monoclinic Cl4LiMgNa in P2/m, No. 10 by DFT (r2SCAN) → mean electronic relative permittivity 2.553, long-wavelength refractive index (mean over directions) 1.598
orthorhombic AlAsIn3P3 in Amm2, No. 38, +2.4% biaxial strain parallel to (010), zero out-of-plane strain by r²SCAN+D3(BJ)-ATM (remark: doubtful) → mean electronic relative permittivity 9.705, long-wavelength refractive index (mean over directions) 3.115